First-principles data

PBE run on KLaTi2O6 [Pmm2], -2.4% uniaxial strain along [001] finished: maximum first-shell Ti–neighbour separation r_max = 2.029 Å, average lateral strain = 0.476 %
PBEsol run on Sr2HfTiO6 [Amm2], -2% biaxial strain in the (001) plane finished: maximum first-shell Ti–neighbour separation r_max = 1.885 Å, εzz (z normal to the (001) plane) = 1.635 %
PBEsol run on baddeleyite TiO2, +2% biaxial strain in the (100) plane finished: maximum first-shell Ti–neighbour separation r_max = 2.297 Å, εzz (z normal to the (100) plane) = -0.977 %
PBE run on Nb3TiO8 [C2/m], -1.5% biaxial strain in the (001) plane finished: maximum first-shell Ti–neighbour separation r_max = 2.021 Å, εzz (z normal to the (001) plane) = 1.855 %